Formula	Space group	System	Method	Result
Ga2AlInO6	Cm	-	PBE	directional harmonic mean hole mass ⟨1/mh*⟩⁻¹ 3.013 m0; energy of mixing ΔE_mix (reference states: InGa3O6 and InAl3O6, both in space group Cm) 4.823 meV atom⁻¹
AlMoB	C2/c	vanadium substituting for Mo, 1 in 10	PBEsol	DOS near EF (about ±0.4 eV) 0.231 states/eV per atom